Computed values

r²SCAN ΔSCF on r²SCAN+rVV10 geometries predicts that a surface O atom (bonded to Si, and to Sb of the adsorbate; 0.4 Å below the adsorbate-free surface's top heavy atom) beside the adsorbed product of the step O-SbCl2* + H2O → O-SbCl(OH)* + HCl (earlier: SbCl3 binds at O-H and loses Cl as HCl) on (101) surface of α-cristobalite SiO2 with a single-silanol density of 4.9 nm⁻² (surface coverage 0.61 nm⁻²) (remark: its lab check passed, but had no case like this; the product may have lower forms) has an initial-state part of the O 1s shift (relative to the substrate's own line) of -0.16 eV.

RPBE-D3(0) on r²SCAN+rVV10 geometries predicts that one Se guest atom on a free-standing graphene sheet with a one-ring, six-atom pore whose 6 pore-edge carbons each hold one H (remark: r2SCAN+rVV10 missed the one such barrier measured; the atom probably desorbs more easily than it passes; partly strain, at r2SCAN+rVV10's lattice constant) has a barrier to pass through the sheet from where it lands of 1.02 eV.

binary-encounter-Bethe (BEB) theory on G0W0 levels//ωB97X-D3(BJ) gives gaseous SnCl3(NC4H8) (name: trichloro(pyrrolidino)tin) (remark: not checked against measurements) an electron energy at the peak of the ionization cross section of 70 eV.

rev-vdW-DF2 predicts that the reaction AlCl2F* → AlCl2* + F* on Al-terminated Ni2Al3(10-11) (remark: this method missed its lab check) has an activation barrier from the adsorbed reactant of 0.59 eV and an energy of the transition state relative to the gas-phase reactant of -1.98 eV.

HSE06 predicts that an O atom (bonded to 2 Hf at 2.05 to 2.59 Å and 2 Zr at 2.08 to 2.12 Å; 2.8 Å from the defect's centre; 2.9 Å into the orthorhombic Hf0.5Zr0.5O2 from the interface) at an O vacancy (charge 0; 4.5 Å into the orthorhombic Hf0.5Zr0.5O2 from the interface) in a stack of o-Hf0.5Zr0.5O2(100) on a-SiO2 (remark: one small model of the interface; the alloy is an ordered stand-in) has an intrinsic-atomic-orbital (IAO) charge of O (ground state) of -0.77 e.

rev-vdW-DF2 predicts that the reaction Al(C2H5)3F* → Al(C2H5)3* + F* on Al/Ru-terminated RuAl(110) has a Al-F distance in the transition state (breaking bond) of 2.64 Å, a magnitude of the transition state's imaginary frequency (rigid slab) of 108 cm-1, a net Bader charge on the adsorbate in the transition state of -0.43 e and a zero-point correction to the forward barrier of 0.01 eV.

RPBE//rev-vdW-DF2 gives the reaction Al(CH3CH(CH2)CH3)3* → Al(CH3CH(CH2)CH3)2* + CH3CH(CH2)CH3* on Al/Cu-terminated θ-CuAl2(101) an energy of the transition state relative to the gas-phase reactant of 0.68 eV.

RPBE on r²SCAN geometries gives Li incorporated on the Si sublattice in Ti3SiC2 (P63/mmc, hexagonal) (remark: not checked against measurements) a solution energy (against bulk Li and bulk Si) of 1.32 eV.

HSE06 on r²SCAN geometries predicts that an O atom (bonded to 3 In and 1 Zn; 3.43 Å from the defect) at an O vacancy holding one H (charge +1; as H on metal; the missing O was bonded to 2 In and 2 Zn; nearest metals Zn at 1.8 Å, Zn at 2.0 Å, In at 2.1 Å, In at 3.0 Å and In at 3.7 Å) in amorphous In-Zn mixed oxide with a molar In-to-Zn ratio of 2:1 (remark: such values missed their lab check; a learned potential made the glass; includes a lasting rearrangement of the glass) has a quadrupole coupling C_Q of ¹⁷O of 1.02 MHz.

HSE06 on r²SCAN geometries gives a Ga atom (bonded to 4 O; 2.39 Å from the defect) at interstitial H (charge -1; as H on metal; nearest metals Zn at 1.6 Å, Ga at 1.8 Å, Ga at 2.4 Å, Ga at 2.8 Å and Ga at 2.9 Å) in a-In–Ga–Zn–O with cation ratio In:Ga:Zn = 1:4:1 (remark: such values missed their lab check; a learned potential made the glass; usually not the lowest form at this charge; includes a lasting rearrangement of the glass) a quadrupole coupling C_Q of ⁷¹Ga of -6.9 MHz.

RPBE ΔSCF on r²SCAN+rVV10 geometries gives an F atom (bonded to Ti; one of 2 alike) of intact adsorbed TiF4 on clean C54-TiSi2(001) slab (surface coverage 0.64 nm⁻²) (remark: not checked against measurements; the thin slab distorts; the surface is metastable, as it has a lower form) a core-level F 1s binding-energy shift (relative to F bonded to Ti in gaseous TiF4, after adding the adsorbate-free surface's work function) of -5.04 eV.

HSE06 predicts that N incorporated on the O sublattice in rhombohedral LaAlO3 (remark: r2SCAN misplaces the host's 4f levels; the host's gap may be too narrow; not checked against measurements) has a transition level above valence band (+3/0) of 1.38 eV, a transition level below conduction band (+3/0) of 4.10 eV, a transition level above valence band (0/-1) of 1.95 eV and a transition level below conduction band (0/-1) of 3.53 eV.

LDA on r²SCAN+rVV10 geometries predicts that the short-circuited TiN(111)/wz-Al0.86B0.14N(0001)/TiN(111) heterostructure with each electrode terminated by its N plane (single-domain film of 8 cation layers, zigzag-chain ordering of the minority cation, NaCl-type TiN coherently strained to the film) (remark: the same calculation in HSE06 missed its lab check; an electrode reconstructed; an interface reacted) has an electron barrier (interface that the polarization points away from) of 3.31 eV, an electron barrier (interface that the polarization points toward) of 3.26 eV, a hole barrier (interface that the polarization points away from) of 1.25 eV and a hole barrier (interface that the polarization points toward) of 1.30 eV.

PBEsol predicts that BeO (P63mc, hexagonal) (hexagonal wurtzite, tensile loading parallel to [2-1-10], cell otherwise free to deform) has a true tensile stress (at 1% tensile strain) of 3.77 GPa, a true tensile stress (at 2.5% tensile strain) of 9.04 GPa, a true tensile stress (at 5% tensile strain) of 16.8 GPa, a true tensile stress (at 7.5% tensile strain) of 23.4 GPa, a true tensile stress (at 10% tensile strain) of 29.0 GPa and a true tensile stress (at 12.5% tensile strain) of 33.6 GPa.

LAK with a full core hole on r²SCAN geometries predicts that an O atom (neighbours Ga at 1.85 Å (which has 5 O), Ga at 1.87 Å (4 O), In at 2.16 Å (5 O)) in amorphous In-Ga oxide (In:Ga = 1:5) (defect-free, quenched sample 6, 1 eV broadening, energy scale calibrated to ZnO's measured peak) (remark: such values missed their lab check; a learned potential made the glass) has an onset of the O K-edge absorption (where the cross-section reaches 0.25 Mb) of 532.90 eV, a centroid of the O K-edge absorption (over 528 to 548 eV) of 538.65 eV, a peak energy of the O K-edge absorption (1st of 4 peaks) of 534.5 eV, a peak energy of the O K-edge absorption (2nd of 4 peaks) of 537.0 eV, a peak energy of the O K-edge absorption (3rd of 4 peaks) of 541.0 eV and a peak energy of the O K-edge absorption (4th of 4 peaks) of 545.3 eV.

RPBE//rev-vdW-DF2 gives the splitting of adsorbed SiH4 into adsorbed SiH3 and one hydrogen adatom on Si-terminated NbSi2(10-12) with silicon predeposited at an areal density of 13.7 atoms/nm² (1.53 nm² surface supercell) (remark: the layer has a lower arrangement that the search missed; it binds differently on the clean surface) an energy of the transition state less that on the clean surface, both relative to the gas of 1.12 eV.

PBEsol gives the band of the Al-O stretch of OH bonded to Al and In (mixed with the Al-O stretch of OH bonded to Al and Zn; one mode per cell) at the reacting site after the step O-AlCl2* + H2O → O-AlCl(OH)* + HCl (earlier: AlCl3 monomer binds at O-H and loses Cl as HCl) on a-InGaZnO4 surface at a coverage of 6.9 OH/nm² (1.2 nm² supercell) (remark: one small patch, and a learned potential made the glass; the product may have lower forms) a mean length of the stretching bonds of 1.802 Å.

LAK on r²SCAN geometries gives GaSb (F-43m) with Tl on 3.12% of the Ga sites (5.5×10²⁰ cm⁻³) (periodic array of neutral dopants, at the undoped r2SCAN+rVV10 lattice, no spin-orbit coupling) (remark: not checked against measurements) a band velocity relative to the undoped band's (corrected for the array's band folding, conduction band, at the level that one electron per dopant would reach) of 1, a spectral weight kept by the unfolded band (conduction band, at the level that one electron per dopant would reach) of 98 %, a share of the band on Tl (conduction band, at the level that one electron per dopant would reach) of 2.2 % and a share of the band on the replaced atom before doping (conduction band, at the level that one electron per dopant would reach) of 1.5 %.

r2SCAN predicts that Sc incorporated on the B sublattice adjacent to a B vacancy in c-BN (minimum-energy geometry along the jump path) (remark: not checked against measurements) has a relaxation volume (charge -3, Fermi level at the valence band top) of 16.1 Å³ and a relaxation volume (charge -3, Fermi level at the conduction band bottom) of 14.5 Å³.

r2SCAN gives an O atom (bonded to 1 In, 2 Ga and 1 Zn; 2.49 Å from the defect) at an O vacancy with one H 2.3 Å away (charge -1; as H on metal; the missing O was bonded to 3 In and 1 Ga; the metals nearest to the vacant site are Ga at 1.8 Å, In at 2.1 Å, In at 2.3 Å, In at 2.7 Å and Zn at 3.0 Å) in a-In–Ga–Zn–O with cation ratio In:Ga:Zn = 3:1:2 (remark: such values missed their lab check; a learned potential made the glass; the structure isn't a minimum in HSE06; it may ionize in a larger cell; metals trap two of the electrons, and in HSE06 such forms are almost never as stable as charge +1) a quadrupole coupling C_Q of ¹⁷O of -3.76 MHz and a field-gradient asymmetry η of 0.78.

DD-r²SCAN gives Ga incorporated on the Zn sublattice adjacent to a Zn vacancy in wurtzite ZnO (μ_tot(q = 0) = 1 μB, μ_tot(q = -1) = 0 μB) a mass-weighted displacement ΔQ between the charge states (0/-1) of 2.58 amu^½ Å and a largest displacement of an atom between the charge states (0/-1) of 0.17 Å.

TASK on r²SCAN+rVV10 geometries gives a shorted metal-ferroelectric-metal structure of Pca2_1 Hf0.5Zr0.5O2(001) with Mo(110) as top and bottom electrodes (8 cation planes thick, ordered alloy, bcc Mo strained to fit the film, abrupt single-domain model, polarization counted from cubic fluorite, with 1/2 O removed for each outermost cation at its top interface, at the bottom electrode) (remark: the same calculation in r2SCAN+rVV10 missed its lab check; includes any change in the interface's bonding) a change in the electron barrier on polarization switching (pointing away from the electrode minus toward it) of -0.01 eV.

LAK on r²SCAN geometries predicts that a Ga atom (bonded to 4 O; 3.64 Å from the defect) at an O vacancy (charge 0; the missing O was bonded to 3 Ga; nearest metals Ga at 1.6 Å, Ga at 1.6 Å, Ga at 2.7 Å, Ga at 3.1 Å and Ga at 3.6 Å) in amorphous Ga2O3 (a-Ga2O3) (remark: such values missed their lab check; a learned potential made the glass) has a quadrupole coupling C_Q of ⁷¹Ga of 26.4 MHz.

r2SCAN gives an O atom (bonded to 2 In and 2 Zn; 3.72 Å from the defect) at an O vacancy holding one H (charge -1; as H on metal; the missing O was bonded to 2 In and 2 Zn; nearest metals Zn at 1.7 Å, Zn at 2.0 Å, In at 2.3 Å, In at 2.4 Å and Ga at 3.5 Å) in a-In–Ga–Zn–O with cation ratio In:Ga:Zn = 5:1:3 (remark: not checked against measurements; a learned potential made the glass; it may ionize in a larger cell; metals trap two of the electrons, and in HSE06 such forms are almost never as stable as charge +1; without the cell's charged background, about 0.2 eV higher per unit of positive charge; with the core hole its sign may differ) an initial-state O 1s binding-energy shift (relative to its element's mean in the defect-free film) of -0.36 eV and an initial-state O 1s binding-energy shift (relative to the same atom without the defect) of 0.03 eV.